compound; space group; functional; result
NiPbH6; R-3m; optB88-vdW; lowest ω_opt(Γ) (< 0 if imaginary) 20.36 cm⁻¹
NbCo3Ge2; P6_3/mmc; DFT-r2SCAN; "density 9.173 g/cc; ⟨d_NN⟩ 2.414 angstrom; unit cell dimension a 3.973 angstrom; lattice parameter c 10.99 angstrom; average distance from the Co site to its first coordination shell 2.584 angstrom"